Computed values

- Cs2KTl3I6 (space group Cm): MACE-MPA-0 (machine-learned potential) bulk modulus 10 GPa